Computed values

amorphous HfO<sub>2</sub>/amorphous InGa<sub>3</sub>Zn<sub>2</sub>O<sub>8</sub> heterostructure, O atom (bonded to 1 N at 1.49 Å, 1 Ga at 1.91 Å and 1 Zn at 2.19 Å; bonded to the added N; 6.0 Å into the amorphous InGa3Zn2O8 from the interface) at an O vacancy with added N (charge +1; 6.7 Å into the amorphous InGa3Zn2O8 from the interface) in a stack
functional: PBEsol ΔSCF on HSE06 geometries
remark: atoms' shifts narrowly missed their lab check; one small model of the interface; includes a wider rearrangement of the stack
O 1s BE shift (reference: mean peak position inside the amorphous InGa<sub>3</sub>Zn<sub>2</sub>O<sub>8</sub>, defect absent): 1.98 eV
initial-state contribution to the O 1s core-level shift relative to the mean line position inside defect-free amorphous InGa<sub>3</sub>Zn<sub>2</sub>O<sub>8</sub>: 1.94 eV
final-state term in ΔE<sub>B</sub>(O 1s), taking the interior mean of the defect-free amorphous InGa<sub>3</sub>Zn<sub>2</sub>O<sub>8</sub> as zero: 0.04 eV

Cl substituting for Co at the coincidence interface of Si-terminated CoSi2(111) with Ta-terminated WC-type TaN(0001), most open Co site, solute density 1/0.86 nm⁻², coincidence cell 7:12, twist 10.9°, ε(TaN) = -2.2%, -2.2%
functional: r²SCAN
remark: not checked against measurements; an idealized interface, with no sites tried inside the TaN
ΔE<sub>seg</sub> from a substitutional site in bulk CoSi<sub>2</sub> (negative = attractive): -0.36 eV